Al$_5$GaAs$_6$ (Pmm2), (001) biaxial strain, ε = +2.4%
functional: PBEsol
minimum optical phonon frequency ω$_{min}$ at the Γ point (imaginary modes negative): 63.46 1/cm

InNaAsH (P6$_3$mc)
functional: PBEsol
minimum optical phonon frequency ω$_{min}$ at the Γ point (imaginary modes negative): 41.70 1/cm

MnFe$_2$ (Immm)
functional: MACE-MPA-0 (machine-learned potential)
remark: not the ground state
minimum optical phonon frequency ω$_{min}$ at the Γ point (imaginary modes negative): 141.5 1/cm

hexagonal close-packed Mg, (0001) biaxial strain, ε = +3%
functional: LDA
remark: doubtful: the k-mesh, or the interpolation on it, may be too coarse
minimum optical phonon frequency ω$_{min}$ at the Γ point (imaginary modes negative): 132.1 1/cm

PbNiCl$_6$ (R-3)
functional: optB88-vdW
minimum optical phonon frequency ω$_{min}$ at the Γ point (imaginary modes negative): 59.87 1/cm

Cr$_3$W$_4$ (R-3m)
functional: SevenNet-0 (machine-learned potential)
minimum optical phonon frequency ω$_{min}$ at the Γ point (imaginary modes negative): 69.02 1/cm

C$_2$H$_8$N$_4$O$_3$ (P2$_1$/c), pressurized to 1 GPa
functional: rVV10
minimum optical phonon frequency ω$_{min}$ at the Γ point (imaginary modes negative): 57.51 1/cm

TaSn$_2$Sc$_3$Ca$_3$O$_{14}$ (P321)
functional: MACE-MPA-0 (machine-learned potential)
minimum optical phonon frequency ω$_{min}$ at the Γ point (imaginary modes negative): -63.05 1/cm

Zr4CdC2As (P-6m2)
functional: SevenNet-0 (machine-learned potential)
minimum optical phonon frequency ω$_{min}$ at the Γ point (imaginary modes negative): 57.94 1/cm

NiMo$_3$V$_4$ (P4/mmm)
functional: PET-OMat-S (machine-learned potential)
minimum optical phonon frequency ω$_{min}$ at the Γ point (imaginary modes negative): 61.40 1/cm

Cu$_3$Pt$_4$ (R3)
functional: PET-MAD-S 1.6 (machine-learned potential)
minimum optical phonon frequency ω$_{min}$ at the Γ point (imaginary modes negative): 83.98 1/cm

WTeO$_6$ (Cmmm)
functional: MACE-MPA-0 (machine-learned potential)
minimum optical phonon frequency ω$_{min}$ at the Γ point (imaginary modes negative): -85.56 1/cm

Sn$_5$MgSe$_6$ (C2/m)
functional: MACE-MPA-0 (machine-learned potential)
minimum optical phonon frequency ω$_{min}$ at the Γ point (imaginary modes negative): 42.05 1/cm

Co$_2$OS (Pmmn)
functional: CHGNet 0.3.0 (machine-learned potential)
remark: doubtful: it relaxed to a cell whose proportions differ from the given one's by over 8%
minimum optical phonon frequency ω$_{min}$ at the Γ point (imaginary modes negative): -48.28 1/cm

Co$_6$MnTi (P4/mmm)
functional: MACE-MPA-0 (machine-learned potential)
minimum optical phonon frequency ω$_{min}$ at the Γ point (imaginary modes negative): 140.8 1/cm

YAuSnS3 (Cmcm)
functional: PET-MAD-S 1.6+D3(BJ) (machine-learned potential)
minimum optical phonon frequency ω$_{min}$ at the Γ point (imaginary modes negative): -38.55 1/cm

C$_9$H$_9$ClO$_3$ (P2$_1$), pressurized to 2 GPa
functional: rVV10
minimum optical phonon frequency ω$_{min}$ at the Γ point (imaginary modes negative): 42.59 1/cm

AlGa$_6$N$_3$As$_4$ (R3m)
functional: PET-OMat-S (machine-learned potential)
minimum optical phonon frequency ω$_{min}$ at the Γ point (imaginary modes negative): 36.45 1/cm

C$_{32}$H$_{22}$Br$_2$O$_2$ (P-1), pressurized to 2 GPa
functional: rVV10
minimum optical phonon frequency ω$_{min}$ at the Γ point (imaginary modes negative): 39.60 1/cm

Np (P4/nmm)
functional: HSE06
minimum optical phonon frequency ω$_{min}$ at the Γ point (imaginary modes negative): 83.93 1/cm

Cu$_2$Mg$_2$Ba$_3$Sb$_4$ (P-3m1)
functional: vdW-DF3-opt2
minimum optical phonon frequency ω$_{min}$ at the Γ point (imaginary modes negative): 39.75 1/cm

Zn$_4$Mg$_3$Si$_2$ (P-62m)
functional: PBEsol
minimum optical phonon frequency ω$_{min}$ at the Γ point (imaginary modes negative): 98.72 1/cm

tetrataenite (FeNi), uniaxially strained by +1.5% along [110]
functional: CHGNet 0.3.0 (machine-learned potential)
minimum optical phonon frequency ω$_{min}$ at the Γ point (imaginary modes negative): 130.0 1/cm

Al$_3$CrNi$_2$O$_8$ (R-3m)
functional: PET-OMat-S (machine-learned potential)
minimum optical phonon frequency ω$_{min}$ at the Γ point (imaginary modes negative): 183.4 1/cm

InLaSe$_3$ (R3m)
functional: rev-vdW-DF2
minimum optical phonon frequency ω$_{min}$ at the Γ point (imaginary modes negative): 26.02 1/cm

MgGaScO$_4$ (R3m)
functional: MACE-MPA-0 (machine-learned potential)
minimum optical phonon frequency ω$_{min}$ at the Γ point (imaginary modes negative): 113.5 1/cm

Ca$_2$SbPO$_6$ (Cmcm)
functional: PET-OMat-S (machine-learned potential)
minimum optical phonon frequency ω$_{min}$ at the Γ point (imaginary modes negative): -93.42 1/cm

C2H4N4 (P21/c), at 0.5 GPa
functional: rVV10
minimum optical phonon frequency ω$_{min}$ at the Γ point (imaginary modes negative): 42.36 1/cm

Zr2V2S7Se (Cm)
functional: MACE-MPA-0 (machine-learned potential)
minimum optical phonon frequency ω$_{min}$ at the Γ point (imaginary modes negative): 23.78 1/cm

ZrPo (P63/mmc)
functional: PET-MAD-S 1.6 (machine-learned potential)
minimum optical phonon frequency ω$_{min}$ at the Γ point (imaginary modes negative): 76.44 1/cm

Pt$_4$V$_3$Ta (Pmm2)
functional: PET-OMat-S (machine-learned potential)
minimum optical phonon frequency ω$_{min}$ at the Γ point (imaginary modes negative): 52.84 1/cm

Sc2HfAs3 (I4/mmm)
functional: PET-OMat-S (machine-learned potential)
minimum optical phonon frequency ω$_{min}$ at the Γ point (imaginary modes negative): 74.43 1/cm